Simulation summary

When neutral interstitial B in RhZn15 (P312) (periodic cell with 48 atoms) is calculated with PBEsol, the density of states within about 0.4 eV of the Fermi level is 0.222 states/eV per atom.

When a neutral vacancy on the Co sublattice in ZrCo3Si2 (P6/mmm) (periodic cell with 36 atoms) is calculated with r2SCAN+rVV10, the density of states within about 0.4 eV of the Fermi level is 0.609 states/eV per atom.

We ran r2SCAN on a neutral vacancy on the Ga sublattice (site 2 of 3) in HfFe6Ga6 (Immm) (periodic cell with 26 atoms) and found that its density of states within about 0.4 eV of the Fermi level is 0.527 states/eV per atom, its spin polarisation near the Fermi level is -7.44 %, its net spin moment of the cell is 27.44 μB and its largest spin moment on one atom is 2.594 μB.

We ran HSE06 on a neutral vacancy on the Al sublattice in Hf2RuAl3 (R-3m) (periodic cell with 24 atoms) and found that its density of states within about 0.4 eV of the Fermi level is 0.616 states/eV per atom.

We ran HSE06 on a neutral vacancy on the Co sublattice (site 2 of 2) in Co4PtNi3 (Pmma) (periodic cell with 32 atoms) and found that its density of states within about 0.4 eV of the Fermi level is 0.304 states/eV per atom, its spin polarisation near the Fermi level is -32.68 %, its net spin moment of the cell is 42.56 μB and its largest spin moment on one atom is 2.301 μB.

We ran OFR2 on Ta (Fd-3m) and found that its density of states within about 0.4 eV of the Fermi level is 1.094 states/eV per atom.

We ran r2SCAN+SOC on Se incorporated on the Br sublattice (site 2 of 2) in Rb2TaF2Br4 (C2/m) (1 in every 16 substituted) and found that its density of states within about 0.4 eV of the Fermi level is 0.259 states/eV per atom.

We ran rev-vdW-DF2 on B incorporated on the C sublattice (site 2 of 7) in Sn2Si6C7Ge (Cm) (1 in every 14 substituted) and found that its density of states within about 0.4 eV of the Fermi level is 0.029 states/eV per atom.

We ran r2SCAN on the neutral Cu self-interstitial in Cu6SnO8 (Fm-3m) (periodic cell with 30 atoms) and found that its density of states within about 0.4 eV of the Fermi level is 0.476 states/eV per atom.

When TiWRu3CoNi2 (P-4m2) is calculated with PBEsol, the density of states within about 0.4 eV of the Fermi level is 0.915 states/eV per atom and the energy of mixing from TiWRu3Co3 and TiWRu3Ni3 in the P-4m2 structure is -0.980 meV/atom.

When Cd substituting for In (site 4 of 5) in Ag9In5 (P3m1) (6.67% Cd) is calculated with r2SCAN, the density of states within about 0.4 eV of the Fermi level is 0.309 states/eV per atom.

We ran BEEF-vdW on Al2B4SbAs5 (Cm) and found that its density of states within about 0.4 eV of the Fermi level is 0.161 states/eV per atom.

When SnGe3Si10 (R3m) is calculated with r2SCAN, the density of states within about 0.4 eV of the Fermi level is 0.074 states/eV per atom.

We ran HSE12s on a neutral Ir vacancy in Nb8Ir (Fmmm) (36-atom cell) and found that its density of states within about 0.4 eV of the Fermi level is 0.878 states/eV per atom.

When Te incorporated on the P sublattice (site 1 of 3) in Ca2Ir3RhP4 (C222) (1 in every 12 substituted) is calculated with LDA, the density of states within about 0.4 eV of the Fermi level is 0.494 states/eV per atom.

When Zn substituting for Cu in Ti4Cu2O (Fd-3m) (1 in 8) is calculated with PBEsol, the density of states within about 0.4 eV of the Fermi level is 0.882 states/eV per atom, the net spin moment of the cell is 0.000 μB and the largest spin moment on one atom is 0.000 μB.

When Ta2Pt9Ag (P4/mmm) is calculated with HSE06, the density of states within about 0.4 eV of the Fermi level is 0.316 states/eV per atom.

When Ta3Pd2 (I4/mmm) is calculated with LDA+SOC, the density of states within about 0.4 eV of the Fermi level is 0.754 states/eV per atom.

When Ti3Cr2Si3 (P6_3/mcm) is calculated with r2SCAN, the density of states within about 0.4 eV of the Fermi level is 0.698 states/eV per atom.

When Sb incorporated on the vanadium sublattice (next to 3 S and 3 Se) in ordered VPtS1.5Se2.5 (P1) (1 in every 4 substituted) is calculated with rVV10 (remark: doubtful: the moment doesn't fit the electron count, so bands are partly filled on this k-mesh), the density of states within about 0.4 eV of the Fermi level is 0.453 states/eV per atom, the spin polarisation near the Fermi level is 35.21 %, the net spin moment of the cell is 2.379 μB and the largest spin moment on one atom is 1.048 μB.

We ran HSE06 on Al substituting for B in MoB3 (R-3m) (1 in 24) and found that its density of states within about 0.4 eV of the Fermi level is 0.097 states/eV per atom.

We ran PBEsol on a neutral vacancy on the Nb sublattice (site 3 of 3) in Hf3TaNb3C7 (Cm) (periodic cell with 42 atoms) and found that its density of states within about 0.4 eV of the Fermi level is 0.320 states/eV per atom.

When Cu incorporated on the Pt sublattice (site 3 of 4) in MoPt9In2 (P4/mmm) (1 in every 18 substituted) is calculated with OFR2, the density of states within about 0.4 eV of the Fermi level is 0.592 states/eV per atom.

When Bi incorporated on the Te sublattice (site 5 of 5) in Zr4SnSe5Te5 (P3m1) (1 in every 15 substituted) is calculated with optB86b-vdW, the density of states within about 0.4 eV of the Fermi level is 0.345 states/eV per atom.